Simulation summary

formula & case & functional & remark & total energy minus that of the AbBcA BaCcB-stacked structure [meV per unit cell] & van der Waals gap (distance between facing atomic planes) [Å] \\
\hline
bilayer of α-In2Se3-type Al2Se3 (fourfold side up) on α-In2Se3-type Al2Se3 (fourfold side down) in AbBcA AcBbA stacking & sites lettered from the bottom, anions in capitals & LDA & not checked against measurements & 58.06 & 3.835 \\